Simulation summary

tetragonal MgAg₆In₂ [P4₂/mnm]
functional: r2SCAN meta-GGA
CIE 1976 lightness: 88
CIELAB a*: 1
CIELAB yellow-blue coordinate b*: 0.00
metric chroma C*ab: 1

tetragonal BaIn₂Ga₂ [I4/mmm]
functional: r2SCAN meta-GGA
CIE 1976 lightness: 82
CIELAB a*: -1
CIELAB yellow-blue coordinate b*: -5
metric chroma C*ab: 5

LaPd2Zn9 [I41/amd]
functional: r2SCAN meta-GGA
CIE 1976 lightness: 84
CIELAB a*: -3
CIELAB yellow-blue coordinate b*: 7
metric chroma C*ab: 8

Hf2VFe3 [R-3m]
functional: r2SCAN meta-GGA
CIE 1976 lightness: 82
CIELAB a*: -1
CIELAB yellow-blue coordinate b*: 4
metric chroma C*ab: 4

rhombohedral SrCuZn₂ [R3̄m]
functional: r2SCAN meta-GGA
CIE 1976 lightness: 84
CIELAB a*: -3
CIELAB yellow-blue coordinate b*: 6
metric chroma C*ab: 7

hexagonal Mg₂Ni₃Ge [P6₃/mmc]
functional: r2SCAN meta-GGA
CIE 1976 lightness: 78
CIELAB a*: 4
CIELAB yellow-blue coordinate b*: 6
metric chroma C*ab: 7

orthorhombic Sc₂VRu₃ [Cmmm]
functional: r2SCAN meta-GGA
CIE 1976 lightness: 82
CIELAB a*: 1
CIELAB yellow-blue coordinate b*: 2
metric chroma C*ab: 2

tetragonal neodymium tetraboride (NdB₄) [P4/mbm]
functional: r2SCAN meta-GGA
CIE 1976 lightness: 65
CIELAB a*: 7
CIELAB yellow-blue coordinate b*: 1
metric chroma C*ab: 7

LaVB4 [P6/mmm]
functional: r2SCAN meta-GGA
CIE 1976 lightness: 83
CIELAB a*: -2
CIELAB yellow-blue coordinate b*: 8
metric chroma C*ab: 8

orthorhombic LaIn [Pmma]
functional: r2SCAN meta-GGA
CIE 1976 lightness: 81
CIELAB a*: 1
CIELAB yellow-blue coordinate b*: 0.00
metric chroma C*ab: 1

tetragonal La₂Pt₄AgZn₃ [P4̄m2]
functional: r2SCAN meta-GGA
CIE 1976 lightness: 76
CIELAB a*: 7
CIELAB yellow-blue coordinate b*: 5
metric chroma C*ab: 9

AuZnSb2 [Cm]
functional: r2SCAN meta-GGA
CIE 1976 lightness: 82
CIELAB a*: 0.00
CIELAB yellow-blue coordinate b*: 0.00
metric chroma C*ab: 1

tetragonal YCoRuGa₂ [I4̄m2]
functional: r2SCAN meta-GGA
CIE 1976 lightness: 77
CIELAB a*: -1
CIELAB yellow-blue coordinate b*: 9
metric chroma C*ab: 9

orthorhombic La₃Ni₂Sn₃ [Cmcm]
functional: r2SCAN meta-GGA
CIE 1976 lightness: 75
CIELAB a*: 1
CIELAB yellow-blue coordinate b*: -1
metric chroma C*ab: 1

rhombohedral IrPt₂Sn₄ [R3̄m]
functional: r2SCAN meta-GGA
CIE 1976 lightness: 75
CIELAB a*: 2
CIELAB yellow-blue coordinate b*: -5
metric chroma C*ab: 5

Sc3Ru2Si3 [Cmcm]
functional: r2SCAN meta-GGA
CIE 1976 lightness: 72
CIELAB a*: 0.00
CIELAB yellow-blue coordinate b*: -2
metric chroma C*ab: 2

orthorhombic HfZr₂As₃ [Immm]
functional: r2SCAN meta-GGA
CIE 1976 lightness: 69
CIELAB a*: -1
CIELAB yellow-blue coordinate b*: -1
metric chroma C*ab: 1

trigonal SrSc₂S₃ [P3̄m1]
functional: r2SCAN meta-GGA
CIE 1976 lightness: 69
CIELAB a*: 15
CIELAB yellow-blue coordinate b*: 61
metric chroma C*ab: 63

tetragonal MgHfPd₂Cu₂Al₂ [P4̄m2]
functional: r2SCAN meta-GGA
CIE 1976 lightness: 78
CIELAB a*: 0.00
CIELAB yellow-blue coordinate b*: 10
metric chroma C*ab: 10

MgAu6Ge [P4/mmm]
functional: r2SCAN meta-GGA
CIE 1976 lightness: 85
CIELAB a*: 1
CIELAB yellow-blue coordinate b*: 10
metric chroma C*ab: 10

tetragonal Ir₂VSi [P4/mmm]
functional: r2SCAN meta-GGA
CIE 1976 lightness: 77
CIELAB a*: -2
CIELAB yellow-blue coordinate b*: 2
metric chroma C*ab: 3

orthorhombic Ti₃MoPd [Cmcm]
functional: r2SCAN meta-GGA
CIE 1976 lightness: 83
CIELAB a*: 1
CIELAB yellow-blue coordinate b*: 2
metric chroma C*ab: 2

tetragonal VRh₂Al₃ [P4/mmm]
functional: r2SCAN meta-GGA
CIE 1976 lightness: 77
CIELAB a*: 0.00
CIELAB yellow-blue coordinate b*: 5
metric chroma C*ab: 5

rhombohedral Au₂GaBi [R3̄m]
functional: r2SCAN meta-GGA
CIE 1976 lightness: 89
CIELAB a*: 2
CIELAB yellow-blue coordinate b*: 2
metric chroma C*ab: 3